Simulation summary

The neutral point defect V_N (site 3 of 3) in hexagonal ordered Ta0.8Nb0.2N (space group P-6m2) (supercell of 40 atoms) was studied in PBEsol, where its mean radial displacement of the defect's first coordination shell (positive outward) equals 0.009 angstrom and its largest displacement magnitude among host-lattice atoms equals 0.020 angstrom. Within PBE+D3(BJ), a neutral Ga-on-Se antisite in Ga4SeS3 (space group P3m1) (32-atom cell) is found to have a mean radial displacement of the defect's first coordination shell (positive outward) of -0.030 angstrom and a largest displacement magnitude among host-lattice atoms of 0.149 angstrom.